Formula  Space group  Functional  Result
C18H11BrCl2N2O  P-1  r²SCAN+rVV10  N 2p orbital occupancy per atom 3.8; occupied N 2p band centre relative to the VBM -5.36 eV; Br 4p orbital occupancy per atom 5.0; occupied Br 4p band centre relative to the VBM -3.56 eV; Cl 3p orbital occupancy per atom 5.1; occupied Cl 3p band centre relative to the VBM -4.16 eV
C8H10KNO6S  P-1  r²SCAN+rVV10 shifted to the HSE06 gap  direct absorption onset at α = 1 μm⁻¹ 4.72 eV; calculated absorption onset energy minus bandgap 0.07 eV; direct absorption onset at α = 10 μm⁻¹ 4.74 eV; direct-transition absorption coefficient α(589 nm) 0.00 per μm; ideal solar cell efficiency for a 0.5 μm thick absorber with direct absorption only 0.0 %
Co3Ir2  P2/c  r2SCAN  first-neighbor distance r(Co–Co) 2.34 angstrom; Co–Ir nearest-neighbor distance 2.54 angstrom
MoCrB  Pmma  r2SCAN  J<sub>s</sub> 0.19 T; spin polarization P at the Fermi energy -41 %
NiSbO<sub>4</sub>  #109  r²SCAN+U  PDOS(E<sub>F</sub>) of nickel 3d orbitals per eV per atom of Ni 0.051; PDOS(E<sub>F</sub>) of antimony 5s orbitals per eV per atom of Sb 0.00; PDOS(E<sub>F</sub>) of antimony 5p orbitals per eV per atom of Sb 0.003; PDOS(E<sub>F</sub>) of oxygen 2p orbitals per eV per atom of O 0.032
gamma′-Co<sub>3</sub>W  -  r²SCAN + spin-orbit coupling  m<sub>orb</sub>(W) for M ∥ a 0.006 Bohr magnetons; m<sub>orb</sub>(Co) for M ∥ a 0.015 Bohr magnetons
iridium platinum phosphide IrPtP  #14  r2SCAN  Ir–P nearest-neighbor distance 2.29 angstrom; Pt–P nearest-neighbor distance 2.32 angstrom
sodium silver neptunium sulfide NaAg<sub>2</sub>Np<sub>3</sub>S<sub>8</sub>  #160  r²SCAN+rVV10  V/N 24.7 Å3/atom
Ti10AuSb5  I422  r2SCAN  total DOS at the Fermi energy calculated with SOC 0.65 per eV per atom
Nb6GaC4  Cmcm  r2SCAN  PDOS(E<sub>F</sub>) of niobium 4d orbitals per eV per atom of Nb 0.53; PDOS(E<sub>F</sub>) of gallium 4s orbitals per eV per atom of Ga 0.009; PDOS(E<sub>F</sub>) of gallium 4p orbitals per eV per atom of Ga 0.12; PDOS(E<sub>F</sub>) of carbon 2p orbitals per eV per atom of C 0.11
BiYSrBaO<sub>6</sub>  #16  r2SCAN  V/N 15.4 Å3/atom
Sr-Y-Ag compound SrY<sub>5</sub>Ag<sub>6</sub>  #65  r2SCAN  V/N 24.6 Å3/atom